First-principles data

Crystal  Space group  Case  Theory  Remark  Result  lab value
Sc3Ir2Cu  P4/mmm  -  DFT-HSE06  -  formation energy -0.94 eV/atom  -
cubic TiCo2In  Fm-3m  lattice fixed to that of HfCo2In  DFT-r2SCAN  doubtful  mean distance to the nearest neighbour 2.690 Å; mean distance from the Ti site to its 8 nearest neighbours 2.690 Å  -
monoclinic Li2Zn2AsP  Cm  -  MACE-MPA-0+D3(BJ) (machine-learned potential)  -  bulk modulus 74 GPa  -
tetragonal V2SiO5  I41/amd  uniaxial strain ε = -4.5% along [001]  DFT-PBEsol  -  net magnetic moment 0.44 μB/atom  -
Sr4Sb2O  I4mm  -  DFT-r2SCAN  without LO-TO splitting  highest zone-center phonon frequency 296 cm-1  -
cubic CH4  I-43m  -  vdW-DF3-opt2  doubtful: the pseudopotential, basis or grid may have caused an error  volume 9.1 Å³/atom  -
Be2CdZn2Te5  I-4m2  -  HSEsol  -  elastic Debye temperature 244.8 K  -
tetragonal K2MgZnAs2  P-4m2  -  PET-OMAD-S (machine-learned potential)  without LO-TO splitting  highest zone-center phonon frequency 287 cm-1  -
rhombohedral NaAsSe2  R3m  -  TASK  -  mean electron effective mass 0.20 m_e  -
rhombohedral SrHfF6  R-3m  lattice fixed to that of SrTiF6  DFT-PBEsol  -  static dielectric constant 14.7  -
cubic Cu2Ag  Fd-3m  -  DFT-r2SCAN  doubtful: two programs disagree under PBEsol  electron-phonon coupling constant λ 0.180  -
Cu3AsSe4  P-43m  at 1.5 GPa  PET-OMat-S (machine-learned potential)  without LO-TO splitting  highest zone-center phonon frequency 210 cm-1  -
hexagonal TiAuAl  P-6m2  -  DFT-r2SCAN  without LO-TO splitting  highest zone-center phonon frequency 342 cm-1  -
cubic Si4GeC3  P-43m  +1.6% (001) biaxial strain  rMS-RPBEl  -  volume 13.1 Å³/atom  -
orthorhombic W3GeO8  Immm  -  DFT-PBEsol  -  volume 10.7 Å³/atom  -
tetragonal Ti2MoAl  P4/mmm  -  DFT-PBEsol  -  formation energy -0.35 eV/atom  -
orthorhombic Ga2Al3P4As  Imm2  +2.4% (010) biaxial strain  DFT-PBEsol  -  lowest optical phonon at the zone centre (negative if imaginary) 74.51 cm⁻¹  -
tetragonal BaCdIn3  I-4m2  uniaxial strain ε = +2% along [100]  DFT-PBEsol  -  density of states within about 0.2 eV of the Fermi level 0.363 states/eV per atom; energy relative to the unstrained cell 1.402 meV/atom; uniaxial stress, positive in tension 0.737 GPa  -
monoclinic RbNa2Sc3Se6  Cm  -  DFT-r2SCAN  -  lowest optical phonon at the zone centre (negative if imaginary) 79.61 cm⁻¹; mean electronic relative permittivity 6.031; long-wavelength refractive index (mean over directions) 2.456  -
hexagonal NaNbTe2  P-6m2  -  DFT-PBEsol  doubtful  mean electronic relative permittivity 14.37; mean lattice thermal conductivity at 300 K 3.956 W/(m K); lattice thermal conductivity across the c axis at 300 K 5.043 W/(m K); lattice thermal conductivity along the c axis at 300 K 1.782 W/(m K); mean lattice thermal conductivity at 300 K with a single isotope of each element 4.012 W/(m K); long-wavelength refractive index (mean over directions) 3.791  -
cubic HfAg3S4  P-43m  -  PET-OMat-S (machine-learned potential)  -  volume 28.9 Å³/atom  -
ZnIn2O2Se2  C2  -  SevenNet-0 (machine-learned potential)  -  lowest optical phonon at the zone centre (negative if imaginary) 49.17 cm⁻¹  -
trigonal Ba2MgF6  P-3m1  -  DFT-r2SCAN  -  theoretical band gap 8.23 eV  -
tetragonal In3Sc2Au2Zn  P-4m2  -  DFT-PBEsol  without LO-TO splitting  highest zone-center phonon frequency 223 cm-1  -
monoclinic Co2NiAl3  C2/m  -3% (001) biaxial strain  DFT-HSE06  -  volume 11.4 Å³/atom  -
LaTi2Zn  P4/mmm  -  AM05  doubtful  density of states within about 0.2 eV of the Fermi level 0.884 states/eV per atom  -
orthorhombic SrPb2F6  Immm  -  r2SCAN+rVV10  doubtful  hole mass (harmonic mean over directions) 3.207 m_e  -
Ni2GeO6  C2/m  -  LDA+U  -  volume 9.6 Å³/atom  -
triclinic MgGaAlSeSTe2  P1  +0.5% (010) biaxial strain  DFT-r2SCAN  -  static dielectric constant 8.9  -
monoclinic Y6C3Se2S  C2/m  at 3 gigapascals  vdW-DF3-opt1  -  volume 18.8 Å³/atom  -
zinc-blende GaN  F-43m  at 8 gigapascals  DFT-HSE06  -  theoretical smallest direct gap 3.337 eV  GaN (cubic, F-43m) at ambient pressure: band gap 3.3 eV
orthorhombic TeOH2  Pca21  -  DFT-PBEsol  -  theoretical band gap 1.03 eV  -